First-principles data

r²SCAN+rVV10 run on Ba3NbAs3O (Pnma) finished: √⟨u_a²⟩ of Ba at 298 K = 0.108 Å, rms displacement of Ba along the b axis at 298 K = 0.113 Å, rms vibrational amplitude of barium in the c direction at 298 K = 0.113 Å, √⟨u_a²⟩ of Nb at 298 K = 0.085 Å, rms displacement of Nb along the b axis at 298 K = 0.096 Å, rms vibrational amplitude of niobium in the c direction at 298 K = 0.091 Å
r²SCAN+rVV10 run on orthorhombic silicon phosphide finished: √⟨u_a²⟩ of Si at 298 K = 0.085 Å, rms displacement of Si along the b axis at 298 K = 0.085 Å, rms vibrational amplitude of silicon in the c direction at 298 K = 0.111 Å, √⟨u_a²⟩ of P at 298 K = 0.087 Å, rms displacement of P along the b axis at 298 K = 0.094 Å, rms vibrational amplitude of phosphorus in the c direction at 298 K = 0.109 Å
DFT (r2SCAN) run on Nd3NbO7 (Pnma, orthorhombic) finished: √⟨u_a²⟩ of Nd at 298 K = 0.069 Å, rms displacement of Nd along the b axis at 298 K = 0.068 Å, rms vibrational amplitude of neodymium in the c direction at 298 K = 0.082 Å, √⟨u_a²⟩ of Nb at 298 K = 0.058 Å, rms displacement of Nb along the b axis at 298 K = 0.059 Å, rms vibrational amplitude of niobium in the c direction at 298 K = 0.076 Å
DFT (r2SCAN) run on yttrium francisite (YCu3O2(SeO3)2Cl) finished: √⟨u_a²⟩ of Y at 298 K = 0.077 Å, rms displacement of Y along the b axis at 298 K = 0.076 Å, rms vibrational amplitude of yttrium in the c direction at 298 K = 0.078 Å, √⟨u_a²⟩ of Cu at 298 K = 0.114 Å, rms displacement of Cu along the b axis at 298 K = 0.109 Å, rms vibrational amplitude of copper in the c direction at 298 K = 0.088 Å
r²SCAN+U run on La5V2O12 (C2, monoclinic) finished: √⟨u_a²⟩ of O at 298 K = 0.084 Å, rms displacement of O along the b axis at 298 K = 0.091 Å, rms vibrational amplitude of oxygen in the c direction at 298 K = 0.094 Å
DFT (r2SCAN) run on Mn2CoGe (Imm2, orthorhombic) finished: √⟨u_a²⟩ of Mn at 298 K = 0.089 Å, rms displacement of Mn along the b axis at 298 K = 0.076 Å, rms vibrational amplitude of manganese in the c direction at 298 K = 0.077 Å, √⟨u_a²⟩ of Co at 298 K = 0.092 Å, rms displacement of Co along the b axis at 298 K = 0.076 Å, rms vibrational amplitude of cobalt in the c direction at 298 K = 0.082 Å
DFT (r2SCAN) run on Ba3Ti2O7 (Fmm2, orthorhombic) finished: √⟨u_a²⟩ of Ba at 298 K = 0.079 Å, rms displacement of Ba along the b axis at 298 K = 0.071 Å, rms vibrational amplitude of barium in the c direction at 298 K = 0.079 Å, √⟨u_a²⟩ of Ti at 298 K = 0.068 Å, rms displacement of Ti along the b axis at 298 K = 0.069 Å, rms vibrational amplitude of titanium in the c direction at 298 K = 0.065 Å
r²SCAN+rVV10 run on K2PrBr5 (Pnma, orthorhombic) finished: √⟨u_a²⟩ of K at 298 K = 0.167 Å, rms displacement of K along the b axis at 298 K = 0.153 Å, rms vibrational amplitude of potassium in the c direction at 298 K = 0.173 Å, √⟨u_a²⟩ of Pr at 298 K = 0.129 Å, rms displacement of Pr along the b axis at 298 K = 0.107 Å, rms vibrational amplitude of praseodymium in the c direction at 298 K = 0.117 Å
DFT (r2SCAN) run on TaRhGe (Pnma, orthorhombic) finished: √⟨u_a²⟩ of Ta at 298 K = 0.059 Å, rms displacement of Ta along the b axis at 298 K = 0.071 Å, rms vibrational amplitude of tantalum in the c direction at 298 K = 0.064 Å, √⟨u_a²⟩ of Rh at 298 K = 0.060 Å, rms displacement of Rh along the b axis at 298 K = 0.061 Å, rms vibrational amplitude of rhodium in the c direction at 298 K = 0.062 Å
r²SCAN+rVV10 run on Ba2SnSe3F2 (Pnma, orthorhombic) finished: √⟨u_a²⟩ of Se at 298 K = 0.109 Å, rms displacement of Se along the b axis at 298 K = 0.111 Å, rms vibrational amplitude of selenium in the c direction at 298 K = 0.112 Å, √⟨u_a²⟩ of F at 298 K = 0.115 Å, rms displacement of F along the b axis at 298 K = 0.114 Å, rms vibrational amplitude of fluorine in the c direction at 298 K = 0.115 Å
r²SCAN+U run on Co5AlO8 (R-3m, rhombohedral) finished: rms vibrational amplitude of cobalt in the c direction at 298 K = 0.055 Å, rms displacement of Co perpendicular to c at 298 K = 0.056 Å, rms vibrational amplitude of aluminum in the c direction at 298 K = 0.053 Å, rms displacement of Al perpendicular to c at 298 K = 0.060 Å, rms vibrational amplitude of oxygen in the c direction at 298 K = 0.062 Å, rms displacement of O perpendicular to c at 298 K = 0.063 Å
r²SCAN+rVV10 run on K3BS3 (P21/c, monoclinic) finished: √⟨u_a²⟩ of K at 298 K = 0.168 Å, rms displacement of K along the b axis at 298 K = 0.152 Å, rms vibrational amplitude of potassium in the c direction at 298 K = 0.162 Å, √⟨u_a²⟩ of B at 298 K = 0.131 Å, rms displacement of B along the b axis at 298 K = 0.120 Å, rms vibrational amplitude of boron in the c direction at 298 K = 0.124 Å
r²SCAN+rVV10 run on ZnSnSbAs (I212121, orthorhombic) finished: √⟨u_a²⟩ of Zn at 298 K = 0.122 Å, rms displacement of Zn along the b axis at 298 K = 0.123 Å, rms vibrational amplitude of zinc in the c direction at 298 K = 0.119 Å, √⟨u_a²⟩ of Sn at 298 K = 0.107 Å, rms displacement of Sn along the b axis at 298 K = 0.107 Å, rms vibrational amplitude of tin in the c direction at 298 K = 0.105 Å
r²SCAN+rVV10 run on CaYAgTe3 (Pnma, orthorhombic) finished: √⟨u_a²⟩ of Y at 298 K = 0.105 Å, rms displacement of Y along the b axis at 298 K = 0.094 Å, rms vibrational amplitude of yttrium in the c direction at 298 K = 0.105 Å, √⟨u_a²⟩ of Te at 298 K = 0.104 Å, rms displacement of Te along the b axis at 298 K = 0.100 Å, rms vibrational amplitude of tellurium in the c direction at 298 K = 0.110 Å
r²SCAN+rVV10 run on BaCuCrTe3 (P21/m, monoclinic) finished: √⟨u_a²⟩ of Ba at 298 K = 0.123 Å, rms displacement of Ba along the b axis at 298 K = 0.093 Å, rms vibrational amplitude of barium in the c direction at 298 K = 0.112 Å, √⟨u_a²⟩ of Cu at 298 K = 0.143 Å, rms displacement of Cu along the b axis at 298 K = 0.120 Å, rms vibrational amplitude of copper in the c direction at 298 K = 0.126 Å
DFT (r2SCAN) run on Pr4O4Se3 (Amm2, orthorhombic) finished: √⟨u_a²⟩ of Pr at 298 K = 0.078 Å, rms displacement of Pr along the b axis at 298 K = 0.069 Å, rms vibrational amplitude of praseodymium in the c direction at 298 K = 0.080 Å, √⟨u_a²⟩ of O at 298 K = 0.081 Å, rms displacement of O along the b axis at 298 K = 0.074 Å, rms vibrational amplitude of oxygen in the c direction at 298 K = 0.094 Å
r²SCAN+U run on ZnMnSi2O6 (C2/c, monoclinic) finished: √⟨u_a²⟩ of Zn at 298 K = 0.093 Å, rms displacement of Zn along the b axis at 298 K = 0.090 Å, rms vibrational amplitude of zinc in the c direction at 298 K = 0.077 Å, √⟨u_a²⟩ of Mn at 298 K = 0.094 Å, rms displacement of Mn along the b axis at 298 K = 0.088 Å, rms vibrational amplitude of manganese in the c direction at 298 K = 0.071 Å
DFT (r2SCAN) run on UO3 (P212121) finished: √⟨u_a²⟩ of U at 298 K = 0.061 Å, rms displacement of U along the b axis at 298 K = 0.063 Å, rms vibrational amplitude of uranium in the c direction at 298 K = 0.069 Å, √⟨u_a²⟩ of O at 298 K = 0.097 Å, rms displacement of O along the b axis at 298 K = 0.096 Å, rms vibrational amplitude of oxygen in the c direction at 298 K = 0.094 Å
DFT (r2SCAN) run on Ba3Hf2ZrO9 (P-3m1) finished: rms vibrational amplitude of barium in the c direction at 298 K = 0.082 Å, rms displacement of Ba perpendicular to c at 298 K = 0.082 Å, rms vibrational amplitude of hafnium in the c direction at 298 K = 0.052 Å, rms displacement of Hf perpendicular to c at 298 K = 0.052 Å, rms vibrational amplitude of zirconium in the c direction at 298 K = 0.054 Å, rms displacement of Zr perpendicular to c at 298 K = 0.054 Å
r²SCAN+rVV10 run on SrTeO3·H2O (P21/c, monoclinic) finished: √⟨u_a²⟩ of Te at 298 K = 0.095 Å, rms displacement of Te along the b axis at 298 K = 0.101 Å, rms vibrational amplitude of tellurium in the c direction at 298 K = 0.095 Å, √⟨u_a²⟩ of O at 298 K = 0.131 Å, rms displacement of O along the b axis at 298 K = 0.155 Å, rms vibrational amplitude of oxygen in the c direction at 298 K = 0.119 Å
r²SCAN+rVV10 run on BaSr2As2 (P-3m1, trigonal) finished: rms vibrational amplitude of barium in the c direction at 298 K = 0.119 Å, rms displacement of Ba perpendicular to c at 298 K = 0.130 Å, rms vibrational amplitude of strontium in the c direction at 298 K = 0.139 Å, rms displacement of Sr perpendicular to c at 298 K = 0.113 Å, rms vibrational amplitude of arsenic in the c direction at 298 K = 0.129 Å, rms displacement of As perpendicular to c at 298 K = 0.111 Å
r²SCAN+U+rVV10 run on TlMo2O2Cl7 (Pmmn, orthorhombic) finished: √⟨u_a²⟩ of O at 298 K = 0.196 Å, rms displacement of O along the b axis at 298 K = 0.163 Å, rms vibrational amplitude of oxygen in the c direction at 298 K = 0.154 Å, √⟨u_a²⟩ of Cl at 298 K = 0.150 Å, rms displacement of Cl along the b axis at 298 K = 0.158 Å, rms vibrational amplitude of chlorine in the c direction at 298 K = 0.176 Å
DFT (r2SCAN) run on strontium hafnate (R-3, rhombohedral) finished: rms vibrational amplitude of strontium in the c direction at 298 K = 0.083 Å, rms displacement of Sr perpendicular to c at 298 K = 0.090 Å, rms vibrational amplitude of hafnium in the c direction at 298 K = 0.071 Å, rms displacement of Hf perpendicular to c at 298 K = 0.062 Å, rms vibrational amplitude of oxygen in the c direction at 298 K = 0.087 Å, rms displacement of O perpendicular to c at 298 K = 0.089 Å
DFT (r2SCAN) run on Mg2GeSiN4 (Pmn21, orthorhombic) finished: √⟨u_a²⟩ of Mg at 298 K = 0.066 Å, rms displacement of Mg along the b axis at 298 K = 0.064 Å, rms vibrational amplitude of magnesium in the c direction at 298 K = 0.074 Å, √⟨u_a²⟩ of Ge at 298 K = 0.055 Å, rms displacement of Ge along the b axis at 298 K = 0.054 Å, rms vibrational amplitude of germanium in the c direction at 298 K = 0.054 Å
DFT (r2SCAN) run on InAlF6 (R-3) finished: rms vibrational amplitude of indium in the c direction at 298 K = 0.076 Å, rms displacement of In perpendicular to c at 298 K = 0.081 Å, rms vibrational amplitude of aluminum in the c direction at 298 K = 0.075 Å, rms displacement of Al perpendicular to c at 298 K = 0.080 Å, rms vibrational amplitude of fluorine in the c direction at 298 K = 0.110 Å, rms displacement of F perpendicular to c at 298 K = 0.107 Å
DFT (r2SCAN) run on dicalcium aluminate (Fmmm, orthorhombic) finished: √⟨u_a²⟩ of Ca at 298 K = 0.081 Å, rms displacement of Ca along the b axis at 298 K = 0.082 Å, rms vibrational amplitude of calcium in the c direction at 298 K = 0.065 Å, √⟨u_a²⟩ of Al at 298 K = 0.062 Å, rms displacement of Al along the b axis at 298 K = 0.066 Å, rms vibrational amplitude of aluminum in the c direction at 298 K = 0.082 Å
DFT (r2SCAN) run on Mn2CoGa (Imm2, orthorhombic) finished: √⟨u_a²⟩ of Mn at 298 K = 0.077 Å, rms displacement of Mn along the b axis at 298 K = 0.070 Å, rms vibrational amplitude of manganese in the c direction at 298 K = 0.072 Å, √⟨u_a²⟩ of Co at 298 K = 0.071 Å, rms displacement of Co along the b axis at 298 K = 0.072 Å, rms vibrational amplitude of cobalt in the c direction at 298 K = 0.074 Å
r²SCAN+rVV10 run on AgHg2AlTe4 (I-42m, tetragonal) finished: rms vibrational amplitude of silver in the c direction at 298 K = 0.181 Å, rms displacement of Ag perpendicular to c at 298 K = 0.186 Å, rms vibrational amplitude of mercury in the c direction at 298 K = 0.195 Å, rms displacement of Hg perpendicular to c at 298 K = 0.191 Å, rms vibrational amplitude of aluminum in the c direction at 298 K = 0.122 Å, rms displacement of Al perpendicular to c at 298 K = 0.129 Å
r²SCAN+U run on Ba5Y8Mn4O21 (I4/m) finished: rms vibrational amplitude of oxygen in the c direction at 298 K = 0.087 Å, rms displacement of O perpendicular to c at 298 K = 0.089 Å
r²SCAN+U run on SrCrF5 (C2/c, monoclinic) finished: √⟨u_a²⟩ of Sr at 298 K = 0.090 Å, rms displacement of Sr along the b axis at 298 K = 0.090 Å, rms vibrational amplitude of strontium in the c direction at 298 K = 0.091 Å, √⟨u_a²⟩ of Cr at 298 K = 0.084 Å, rms displacement of Cr along the b axis at 298 K = 0.081 Å, rms vibrational amplitude of chromium in the c direction at 298 K = 0.079 Å
r²SCAN+U run on CuCr(PO4)2 (P21/m, monoclinic) finished: √⟨u_a²⟩ of Cu at 298 K = 0.072 Å, rms displacement of Cu along the b axis at 298 K = 0.072 Å, rms vibrational amplitude of copper in the c direction at 298 K = 0.068 Å, √⟨u_a²⟩ of Cr at 298 K = 0.063 Å, rms displacement of Cr along the b axis at 298 K = 0.063 Å, rms vibrational amplitude of chromium in the c direction at 298 K = 0.062 Å
DFT (r2SCAN) run on RbIn(SeO4)2 (R-3, rhombohedral) finished: rms vibrational amplitude of rubidium in the c direction at 298 K = 0.205 Å, rms displacement of Rb perpendicular to c at 298 K = 0.147 Å, rms vibrational amplitude of indium in the c direction at 298 K = 0.125 Å, rms displacement of In perpendicular to c at 298 K = 0.095 Å, rms vibrational amplitude of selenium in the c direction at 298 K = 0.117 Å, rms displacement of Se perpendicular to c at 298 K = 0.096 Å